Computed values

GFN1-xTB (tight binding) run on W2S3Se (Pmm2), -1% uniaxial strain along [001] (remark: without LO-TO splitting) finished: ω_max(Γ) = 446 1/cm